ordered GaTe0.5Se0.5, sheet / PBEsol / heat of formation: -0.41 eV per atom
ordered W0.5Mo0.5Se2 (Pmma), sheet, 1 layer thick / rev-vdW-DF2 (remark: doubtful: it includes the strain energy of another functional's geometry) / heat of formation: -0.54 eV per atom
ordered Si0.5Ge0.5 (C2/m) / AM05 (remark: doubtful: it includes the strain energy of another functional's geometry) / heat of formation: 0.02 eV per atom
Ta2O5 (Pmmn) / r²SCAN (remark: doubtful: it includes the strain energy of another functional's geometry) / heat of formation: -3.08 eV per atom; vs experiment: Ta2O5 (β, orthorhombic): formation enthalpy -2047.3 kJ/mol
CdHgPbS5Sn2 (I4mm) / r2SCAN+rVV10 / heat of formation: -0.52 eV per atom
Ga2B2N2SbAs (Pm) / PBEsol / heat of formation: -0.12 eV per atom
Br2Cl4LiNa5 (C2) / LDA / heat of formation: -2.00 eV per atom
PtS2 (P-3m1), sheet, 1 layer thick / PBE (remark: doubtful: it includes the strain energy of another functional's geometry) / heat of formation: -0.42 eV per atom